Calculated properties

Task: estimate the BLYP result for Pt2Nb3V3 (R32) (remark: doubtful: the average over energy may be far from the value at the Fermi level itself, and can even change the other way).
Answer: electronic density of states near the Fermi level (within about 0.2 eV) 1.508 states/eV per atom

Task: estimate the PET-OMat-S+D3(BJ) (machine-learned potential) result for CuBiO2 (P63/mmc).
Answer: B0 107 GPa

Task: estimate the AM05 result for TiPdS2 (R-3m).
Answer: formation energy from the elements -0.9 eV per atom

Task: estimate the SOGGA result for CaPtCu2 (R3m).
Answer: formation energy from the elements -0.3 eV per atom

Q: What does HSE06+BSE give for Ba3ZrSn2O9 (P-3m1)?
A: The index of refraction n at a wavelength of 589 nm accounting for electron-hole attraction is 2.162.

Q: What does PBEsol+U give for NbSrNO2 (I4cm)?
A: The volume per atom is 13 A^3/atom.

Q: What does DFT-PBEsol give for WNb5 (Cmmm)?
A: The volume per atom is 17 A^3/atom.

Q: What does DFT-PBEsol give for RbCu4S3 (P4/mmm) (remark: doubtful: the average over energy may be far from the value at the Fermi level itself, and can even change the other way)?
A: The electronic density of states near the Fermi level (within about 0.2 eV) is 0.500 states/eV per atom.